DFT results

## SnBeCu2Se4 [I-4, No. 82], Br_i
r2SCAN, against HSE06's band edges results
depth of the donor charge transition level from the CBM: 0.74 eV
acceptor ionization energy: 1.20 eV
depth of the defect's deepest level from the nearer band edge: 0.46 eV

## TiGeTe6 [C2/m, No. 12], Ag_i
a hydrogen-like model (on r2SCAN+rVV10's band mass) results
remark: a hydrogen-like estimate
depth of the donor charge transition level from the CBM: 0.00 eV
depth of the defect's deepest level from the nearer band edge: 0.00 eV